First-principles data

Within PET-OMAD-S (machine-learned potential), NaAgTl2S2Se2 (space group C2) (remark: doubtful: the cell and its end members may not have kept one structure) is found to have a formation energy referenced to the I212121 phases of AgTlSSe and NaTlSSe of 5.995 meV/atom.